Crystal  Symmetry  Method  Remark  Mixing energy relative to NbB and TiB in the Cmcm structure [meV atom⁻¹]
TiNbB$_2$  Pm  optB86b-vdW  doubtful: it includes the strain energy of another functional's geometry  -10.92